Computed values

compound; symmetry; case; theory; remark; result
Pd3NbZr4; P4/mmm; (110) facet, 7.2 Å film; DFT-r2SCAN; -; density of electronic states g(E) within roughly 0.2 eV on either side of the Fermi level 1.304 states/eV per atom
VWS4; Cm; two-dimensional (2D) nanosheet, 2 layers; mBEEF; -; density of electronic states g(E) within roughly 0.2 eV on either side of the Fermi level 0.440 states/eV per atom
InSb2Se; R3m; two-dimensional (2D) nanosheet, 2 layers; DFT-r2SCAN; -; density of electronic states g(E) within roughly 0.2 eV on either side of the Fermi level 0.358 states/eV per atom
ordered Ta0.1Nb0.9; P4/mmm; -; r2SCAN+D3(BJ); -; density of electronic states g(E) within roughly 0.2 eV on either side of the Fermi level 1.442 states/eV per atom
GaCuZr; P-6m2; (11-20) facet, 4.1 Å film; DFT-PBEsol; -; density of electronic states g(E) within roughly 0.2 eV on either side of the Fermi level 1.278 states/eV per atom
Co2Fe2Ge; -; (0001)-oriented slab, about 12 Å thick (on the ordered crystal's own axes), with Mn for the outermost Fe; DFT-r2SCAN; -; "density of electronic states g(E) within roughly 0.2 eV on either side of the Fermi level 0.642 states/eV per atom; degree of spin polarisation around E_F -25.78 %; highest spin moment of any atom 3.955 Bohr magnetons"
AgAuSr; P-6m2; (11-20) facet, 11.8 Å film; DFT-PBEsol; doubtful; density of electronic states g(E) within roughly 0.2 eV on either side of the Fermi level 0.285 states/eV per atom
Ga2RuSc6; P-62m; (10-10) facet, 19.8 Å film; DFT-HSE06; -; density of electronic states g(E) within roughly 0.2 eV on either side of the Fermi level 0.681 states/eV per atom